Simulation summary

| Compound | Space group | System | Functional | Remark | net spin moment [μ_B/atom] |
|---|---|---|---|---|---|
| TaRe3Se6Te2 | #187 | - | r2SCAN+D3(BJ) | - | 0.1 |
| MnAc2O4 | I4/mmm | - | DFT-r2SCAN | - | 0.7 |
| Fe2Co | #164 | - | DFT-PBEsol | - | 2.3 |
| L12 Fe3Ga | #221 | -2.25% strain along the [111] axis, no transverse cell relaxation | r2SCAN+rVV10 | - | 1.8 |
| VMo2S4 | #12 | +1.2% strain applied along the [001] axis | DFT-r2SCAN | - | 0.4 |
| CsKRhF6 | #156 | strained +3% in shear between [0001] and [1-100] | DFT-PBEsol | - | 0.1 |
| Li2EuGeS4 | #121 | +0.75% isotropic strain within the (100) plane | DFT-PBEsol | - | 0.9 |
| Fe3Pd5 | #123 | - | DFT (LDA) | - | 1.3 |
| Ag5CoSn2 | #160 | - | DFT-r2SCAN | - | 0.2 |
| beta-diplutonium trioxide | - | +3.6% strain applied along the [11-20] axis | DFT-PBEsol | - | 2.0 |
| BaCoSeSO8 | #8 | parallel spin configuration | DFT-r2SCAN | - | 0.3 |
| Ni2Ti3O8 | #12 | - | TASK | - | 0.3 |
| Co7Al | #225 | +1.5% isotropic strain within the (001) plane | AM05 | - | 1.1 |
| PuPt2Si2 | #129 | +1.5% isotropic strain within the (001) plane | DFT-r2SCAN | not the ground state | 1.1 |
| Ir5CoAl4 | #123 | under 20 GPa | DFT (LDA) | - | 0.3 |
| Mn2Hg2STe3 | #160 | - | DFT-HSE06 | not the ground state | 1.2 |
| nickel tantalate | #113 | - | DFT-PBEsol | - | 0.2 |
| Co5Si | P-3m1 | - | PBEsol+SOC | - | 1.2 |
| Ti4MnSe8 | #166 | - | vdW-DF-cx | - | 0.4 |
| LaErLi2Si2 | #164 | keeping the LaErCu2Si2 lattice | HISS | - | 0.5 |
| cobaltous oxide | #186 | - | AM05 | not the ground state | 0.5 |
| CsMnVF6 | #149 | - | DFT-PBEsol | - | 0.8 |
| MgLa2CoCu | #123 | keeping the MgLa2CoAg lattice | SCAN | - | 0.0 |
| Ti2TaV3C4 | #164 | under 8 GPa | DFT-r2SCAN | - | 0.2 |